Simulation summary

Cd2SeTe (R3m) by DFT-PBE => cell parameter a 4.533 Å, c 22.20 Å, volumetric mass density 5.440 g/cm³, avg. NN distance rNN 2.730 Å, shortest Cd nearest-neighbour distance 2.679 Å, largest Cd–ligand distance in the first coordination shell 2.862 Å
CoCuHg4 (P6222) by DFT-PBE => cell parameter a 5.440 Å, c 13.80 Å
HgNSe3 (C2/m) by PBE+D3(BJ) => cell parameter a 6.146 Å, lattice parameter b 10.73 Å, c 6.740 Å, volumetric mass density 6.991 g/cm³, avg. NN distance rNN 2.055 Å, lattice parameter β (conventional cell) 105.3 deg
TbFeGa4 (Cmcm) by DFT-PBE => cell parameter a 4.107 Å, lattice parameter b 15.69 Å, c 6.508 Å